amorphous SiO2 with 4.1 OH per 100 Å² of surface, reaction O-[C3H9Si]* + MoCl5 → O-MoCl4* + [C3H9Si]Cl at a full inhibitor layer of (dimethylamino)trimethylsilane (bound by SiMe3(NMe2) + H* → SiC3H9* + C2H7N; 2.8 per nm²), 1.45 nm² periodic slab, gas held at 10 Pa
functional: transition-state theory on rev-vdW-DF2//r2SCAN+rVV10
remark: not checked against measurements; one patch of a glass that a learned potential made; the slab has a lower form; with estimated vibrations
activation energy for reaction out of the adsorbed state from the Arrhenius equation at 400 °C: 1.71 eV
log10(k/s⁻¹) from the adsorbed state at 400 °C: -0.6
log10 kr (reverse reaction, kr in s⁻¹) at 400 °C: 3.9
log10 of the reaction probability per impingement at T = 400 °C: -14.4

bare (100) face of TiN, reaction Ru(EtCp)2 → C14H17Ru* + H* (by C-H scission, on the surface's metal atoms; Ru(EtCp)2 = bis(ethylcyclopentadienyl)ruthenium) at a full inhibitor layer of acetylacetone (enol) (bound by Hacac → C5H7O2* + ½ H2; 3.4 per nm²), less one molecule per cell,, 1.78 nm² periodic slab, gas held at 10 Pa
functional: transition-state theory on r2SCAN+rVV10
remark: not checked against measurements; its electronic state is in doubt; with estimated vibrations
activation energy for reaction out of the adsorbed state from the Arrhenius equation at 250 °C: 1.75 eV
log10 of the frequency factor for reaction of the adsorbed molecule in s⁻¹ at 250 °C: 13.5
log10(k/s⁻¹) from the adsorbed state at 250 °C: -3.4
log10 of the reaction probability per impingement at T = 250 °C: -16.7

bare Ru(0001), reaction Ru(EtCp)2 → C14H17Ru* + H* (by C-H scission; Ru(EtCp)2 = bis(ethylcyclopentadienyl)ruthenium) at a full inhibitor layer of ethanol (bound by EtOH → C2H5O* + ½ H2; 5.7 per nm²), less one molecule per cell,, 1.57 nm² cell, gas at 10 Pa
functional: transition-state theory on optB88-vdW//r2SCAN+rVV10
remark: not checked against measurements; an unconfirmed saddle; the inhibitors move aside, over an unknown barrier; with estimated vibrations
activation energy for reaction out of the adsorbed state from the Arrhenius equation at 250 °C: 0.85 eV
log10(k/s⁻¹) from the adsorbed state at 250 °C: 4.7
log10 kr (reverse reaction, kr in s⁻¹) at 250 °C: 9.8
log10 of the reaction probability per impingement at T = 250 °C: -6.2

hydroxylated monoclinic ZrO2(-111), with 4.5 bridging OH per nm², carrying the product of O-H* + RuO4 → O-RuO3(OH)*, reaction RuO3(OH)* + H2 → (RuO3(OH)·H2)* (with its H-H bond parted), 1.33 nm² periodic slab, gas held at 10 Pa
functional: transition-state theory on optB88-vdW//r2SCAN+rVV10
remark: not checked against measurements
activation energy for reaction out of the adsorbed state from the Arrhenius equation at 250 °C: 0.15 eV
log10(k/s⁻¹) from the adsorbed state at 250 °C: 9.8
log10 kr (reverse reaction, kr in s⁻¹) at 250 °C: -12.9
log10 of the reaction probability per impingement at T = 250 °C: -3.6

amorphous Si3N4 with 4.3 NH2 and 4.3 NH per 100 Å² of surface, reaction aniline → NHPh* + H* (by N-H scission, opening one of the surface's Si-N bonds), 1.16 nm² periodic slab, gas held at 10 Pa
functional: transition-state theory on ωB97M-V//r2SCAN+rVV10
remark: r2SCAN+rVV10 missed its lab check on sticking probabilities; its edge-sharing tetrahedra may be unusually reactive; one patch of a glass that a learned potential made; the adsorbed and transition states count from slightly different forms of the surface; the slab has a lower form
activation energy for reaction out of the adsorbed state from the Arrhenius equation at 250 °C: 1.60 eV
log10(k/s⁻¹) from the adsorbed state at 250 °C: -3.5
log10(r_fwd / s⁻¹) per site at 250 °C, reverse reaction neglected: -8.6

amorphous Al2O3 with 7.2 OH per 100 Å² of surface, reaction [C6H5N]H* + Mo(NtBu)2(NMe2)2 → [C6H5N]Mo(NtBu)2(NMe2)* + HNMe2 (Mo(NtBu)2(NMe2)2 = bis(tert-butylimido)bis(dimethylamido)molybdenum) at a full inhibitor layer of aniline (bound by aniline + OH* → C6H6N* + H2O; 4.5 per nm²), less one molecule per cell,, 1.11 nm² periodic slab, gas held at 10 Pa
functional: transition-state theory on optB88-vdW//r2SCAN+rVV10
remark: not checked against measurements; crowded by its periodic images; one patch of a glass that a learned potential made; the slab has a lower form; with estimated vibrations
activation energy for reaction out of the adsorbed state from the Arrhenius equation at 250 °C: 2.70 eV
log10(k/s⁻¹) from the adsorbed state at 250 °C: -15.9

OH-terminated monoclinic HfO2(-111) (2.3 terminal and 2.3 bridging OH nm⁻²), reaction OH* + aniline → NHPh* + H2O, 1.31 nm² periodic slab, gas held at 10 Pa
functional: transition-state theory on HSE06-D3(BJ)//r2SCAN+rVV10
remark: r2SCAN+rVV10 missed its lab check on sticking probabilities; a lower path may exist; an unconfirmed saddle; with estimated vibrations
activation energy for reaction out of the adsorbed state from the Arrhenius equation at 250 °C: 1.20 eV
log10(k/s⁻¹) from the adsorbed state at 250 °C: 2.2
log10 kr (reverse reaction, kr in s⁻¹) at 250 °C: 8.8
log10 of the reaction probability per impingement at T = 250 °C: -1.7

pristine W(110), reaction Hf(NEtMe)4 → C12H31HfN4* + H* (by C-H scission; Hf(NEtMe)4 = tetrakis(ethylmethylamido)hafnium) at a full inhibitor layer of butanethiol (bound by BuSH → C4H9* + S* + ½ H2; 2.7 per nm²), 1.48 nm² periodic slab, gas held at 10 Pa
functional: transition-state theory on r2SCAN+rVV10
remark: not checked against measurements; the inhibitors move aside, over an unknown barrier; with estimated vibrations
activation energy for reaction out of the adsorbed state from the Arrhenius equation at 250 °C: 0.95 eV
log10 of the frequency factor for reaction of the adsorbed molecule in s⁻¹ at 250 °C: 9.4
log10(k/s⁻¹) from the adsorbed state at 250 °C: 0.2
log10 of the reaction probability per impingement at T = 250 °C: -10.7

pristine Cu(111), reaction Ru(tmm)(CO)3 → Ru(CO)3* + tmm* (Ru(tmm)(CO)3 = tricarbonyl(trimethylenemethane)ruthenium) at a full inhibitor layer of benzenethiol (bound by PhSH → C6H5S* + ½ H2; 5.4 per nm²), less one molecule per cell,, 1.48 nm² periodic slab, gas held at 10 Pa
functional: transition-state theory on rev-vdW-DF2//r2SCAN+rVV10
remark: not checked against measurements; a lower path may exist; from a constrained structure, not a true saddle; includes a rearrangement of the surface; the inhibitors move aside, over an unknown barrier; the top may be a constrained point on the way into the layer; with estimated vibrations
activation energy for reaction out of the adsorbed state from the Arrhenius equation at 250 °C: 4.32 eV
log10(k/s⁻¹) from the adsorbed state at 250 °C: -28.6
log10 of the reaction probability per impingement at T = 250 °C: -43.8

amorphous TiO2 with 4.1 OH per 100 Å² of surface, reaction [C2H5O]* + Ru(tmm)(CO)3 → [C2H5O]Ru(tmm)(CO)2* + CO (Ru(tmm)(CO)3 = tricarbonyl(trimethylenemethane)ruthenium) at a full inhibitor layer of ethanol (bound by EtOH + OH* → C2H5O* + H2O; 4.1 per nm²), less one molecule per cell,, 1.46 nm² periodic slab, gas held at 10 Pa
functional: transition-state theory on ωB97M-V//r2SCAN+rVV10
remark: not checked against measurements; an unconfirmed saddle; one patch of a glass that a learned potential made; with estimated vibrations
activation energy for reaction out of the adsorbed state from the Arrhenius equation at 250 °C: 1.51 eV
log10(k/s⁻¹) from the adsorbed state at 250 °C: -2.0
log10 kr (reverse reaction, kr in s⁻¹) at 250 °C: 4.7
log10 of the reaction probability per impingement at T = 250 °C: -13.8

AlN(0001) with 3/4 ML NH2 and 1/4 ML NH3 on the top-layer Al atoms, reaction Mo(MeCp)(CO)2(NO) → Mo(MeCp)(CO)(NO)* + CO (Mo(MeCp)(CO)2(NO) = dicarbonyl(methylcyclopentadienyl)(nitrosyl)molybdenum), 1.00 nm² periodic slab, gas held at 10 Pa
functional: transition-state theory on optB88-vdW//r2SCAN+rVV10
remark: r2SCAN+rVV10 missed its lab check on sticking probabilities; the polar slab has an unscreened field
activation energy for reaction out of the adsorbed state from the Arrhenius equation at 250 °C: 1.66 eV
log10(k/s⁻¹) from the adsorbed state at 250 °C: -3.2
log10 kr (reverse reaction, kr in s⁻¹) at 250 °C: 6.3
log10 of the reaction probability per impingement at T = 250 °C: -14.0

pristine Mo(110), reaction Ru(tmm)(CO)3 → Ru(tmm)(CO)2* + CO* (Ru(tmm)(CO)3 = tricarbonyl(trimethylenemethane)ruthenium) at a full inhibitor layer of acetylacetone (enol) (bound by Hacac → C5H7O2* + ½ H2; 3.3 per nm²), less one molecule per cell,, 1.54 nm² periodic slab, gas held at 10 Pa
functional: transition-state theory on rev-vdW-DF2//r2SCAN+rVV10
remark: not checked against measurements; from a constrained structure, not a true saddle; the top may be a constrained point on the way into the layer; with estimated vibrations
activation energy for reaction out of the adsorbed state from the Arrhenius equation at 250 °C: 0.84 eV
log10(k/s⁻¹) from the adsorbed state at 250 °C: 5.3
log10 kr (reverse reaction, kr in s⁻¹) at 250 °C: 0.6
log10(r_fwd / s⁻¹) per site at 250 °C, reverse reaction neglected: -4.3

pristine Co(0001), reaction WCl5 → WCl4* + Cl*, 0.84 nm² periodic slab, gas held at 10 Pa
functional: transition-state theory on rev-vdW-DF2//r2SCAN+rVV10
remark: this method missed its lab check on sticking probabilities; its electronic state is in doubt
activation energy for reaction out of the adsorbed state from the Arrhenius equation at 250 °C: 0.13 eV
log10(k/s⁻¹) from the adsorbed state at 250 °C: 11.1
log10 kr (reverse reaction, kr in s⁻¹) at 250 °C: 6.6
log10(r_fwd / s⁻¹) per site at 250 °C, reverse reaction neglected: 4.1